First-principles data

HSE06@PBE run on trigonal Ga6In2TeSe7 (#156), strained +1.8% in shear between [1-100] and [0001] finished: theoretical smallest direct gap = 1.008 eV
HSE06@PBE run on orthorhombic ZnSiN2 (#33), (010) biaxial strain, ε = +1.6% finished: theoretical smallest direct gap = 4.954 eV
HSE06@PBE run on monoclinic Ge3Hf3N8 (#6) finished: theoretical smallest direct gap = 2.628 eV
B3LYP run on Bi2ScAlO6 (P-6m2) finished: theoretical smallest direct gap = 3.261 eV
HSE06@PBE run on Al4Se3S (P3m1), on the lattice of Ga4Se3S finished: theoretical smallest direct gap = 2.680 eV
DFT-LDA run on tetragonal Pb3SnO4 (#107), (001) biaxial strain, ε = +2.4% finished: theoretical smallest direct gap = 1.548 eV
HSE06@PBE run on In2Ga6Te3Se5 (P3m1), at 0.5 GPa finished: theoretical smallest direct gap = 1.029 eV
HSE06 hybrid DFT run on orthorhombic SiGe7 (#38) finished: theoretical smallest direct gap = 0.736 eV